crystal	space group	case	theory	remark	result
Ta4MoFe	P4/mmm	(103) surface	r²SCAN	-	work function 4.69 eV
TlSrVO5	C2/c	-	r²SCAN	-	volume 14.8 Å³ per atom
Ti2MoB4C	R-3m	H_{i} defect	r²SCAN	-	change of the cell's net moment with one H atom added 0.00 μB
Mg2VS3	P-3m1	-	HSE	-	theoretical least direct gap 2.80 eV
Hg11Cd15Te20Se6	R3m	Ag_{i} defect	r²SCAN+rVV10	may include the filling of a band	binding energy of one added Ag atom -1.04 eV
YZrPd2	Amm2	(110) surface	r²SCAN	-	work function 3.51 eV
LuNi	I4_1/amd	-	r²SCAN	-	bulk modulus 95 GPa
HgZn6O7	C2	-	r²SCAN+rVV10	-	volume 12.3 Å³ per atom
CaNi	R-3m	interstitial H	r²SCAN	in a cell of 12 atoms	binding energy of one added H atom 0.55 eV; volume that one added H atom takes up -11.2 Å³
CsHf2Ti4GaSi9Te2	P-4m2	-	r²SCAN+rVV10	-	shear modulus 75 GPa; Young's modulus 179 GPa
(243)-oriented In14AlSb3As12 surface	P1	-	r²SCAN	-	surface energy 0.55 J/m²
HgBe3Te4	P-43m	H_{i} defect	r²SCAN+rVV10, against HSE06's band edges	-	defect's donor level, below the conduction-band bottom 1.12 eV; defect's acceptor level, above the valence-band top 0.60 eV; defect's deepest level, from the nearer band edge 0.60 eV; formation energy of interstitial H⁺ at the valence-band top 1.43 eV
SrNbON	P63mc	-	r²SCAN	-	volume 13.0 Å³ per atom
PtGeSe	P2_13	-	DD-r²SCANH with spin-orbit coupling	-	theoretical band gap 1.00 eV
GaTi8N4	I4/m	-	r²SCAN	-	bulk modulus 181 GPa
(010)-oriented Ba2CeThO6 surface	P2_1/c	-	r²SCAN	-	surface energy 0.94 J/m²
(110)-oriented Sr2NiBON surface	P4/nmm	no spin	r²SCAN+rVV10	-	surface energy 0.98 J/m²
NaIrCdH6	F-43m	-	r²SCAN	-	formation energy -0.27 eV per atom
CaZr(BO3)2	R-3	-	r²SCAN	-	volume 11.3 Å³ per atom
CsNi25Sn5Te10	P4/m	-	r²SCAN+rVV10, for its lowest face	-	surface energy 0.14 J/m²; work function 2.88 eV
AlIrF6	P2_1/c	-	HSE	-	theoretical band gap 3.80 eV
Ni5GeTe2	I4/mmm	-	r²SCAN	-	volume 16.5 Å³ per atom
(110)-oriented KWO3 surface	Pm-3m	-	r²SCAN	-	work function 3.55 eV
Mn2Ti3SnO12	C2/m	-	r²SCAN+U	-	largest atomic moment 2.45 μB; magnetisation 0.00 T; lead of parallel spins over the best other order -10 meV per magnetic atom
(103)-oriented MgBeS2 surface	I-42d	-	r²SCAN	-	surface energy 0.75 J/m²
LuZrBe2Si2	P-3m1	-	r²SCAN	-	bulk modulus 122 GPa
CaY3Si8CN13	P3	-	r²SCAN	-	formation energy -1.41 eV per atom
AgMgInSe3	Cm	-	HSE	-	theoretical band gap 1.21 eV
Ba4Lu3HO7Br2	I4mm	-	HSEsol	-	magnetic moment 0.00 μB per atom
BiIrS	P2_13	-	r²SCAN+rVV10	-	shear modulus 84 GPa; Young's modulus 211 GPa
NbNi2Cu2	Cmcm	-	r²SCAN-L	-	density 8.97 g/cm³; states at Fermi level 0.68 per eV per atom
(0001)-oriented Pt3Sn surface	P6_3/mmc	-	r²SCAN	-	surface energy 1.25 J/m²